Computed values

When the (C$_{\mathrm{Si}}$–C$_{\mathrm{i}}$) defect complex in 4H-carborundum (4H polytype, charge -1, spin 1/2, on the quasi-cubic site of Si, about Cs symmetry, nucleus: Si with 4 C at 1.88 Å, 2.72 Å from the atom with the most spin, mean of 2 alike) is calculated with DD-PBE0 on HSE06 geometries (remark: the isotropic part lacks core polarization), the ²⁹Si Fermi contact term is -63.7 MHz and the anisotropic part b of the silicon-29 hyperfine interaction (where A∥ = a + 2b) is -3.55 MHz.